First-principles data

[GGA-PBEsol] α-cristobalite SiO2(101) surface with 4.9 single silanol groups per nm², band of the bend of CH bonded to two C and O (mixed with the umbrella of CH3 bonded to C; 2 modes per cell) at the reacting site after the step O-SiMe3* + AlMe2(OiPr) → O-AlMe(OiPr)* + SiMe4 (earlier: SiMe3(NMe2) binds at O-H and loses NMe2 as HNMe2), supercell cross-section 1.6 nm² (remark: not checked against measurements; the product may have lower forms): absolute IR intensity A per cell (E-field perpendicular to the surface) = 7.0 km/mol